DFT results

MACE-MPA-0 (machine-learned potential) gives ScAlO3 (space group R32, No. 155) a G_H of 97.55 GPa, a VRH-averaged elastic modulus E of 249.9 GPa, an elastic constant C11 of 350.8 GPa, an elastic constant C12 of 144.8 GPa, an elastic constant C13 of 108.7 GPa and an elastic constant C33 of 297.8 GPa. In the lab, ScAlO3 (perovskite, Pnma) shows a shear modulus of 140 GPa (isotropic aggregate).
SevenNet-0 (machine-learned potential) predicts that AsP3Nb4O16 (space group P1, No. 1) has a G_H of 29.76 GPa, a VRH-averaged elastic modulus E of 74.43 GPa, a frequency of the highest optical mode at Γ in the computed cell of 958.8 cm⁻¹, a ΔE_mix vs. Pna21 AsNbO4 and Pna21 PNbO4 of 1.603 meV/atom, a Voigt-Reuss-Hill Poisson ratio ν_VRH of 0.251 and a speed of sound (longitudinal, polycrystalline) of 4.752 km/s.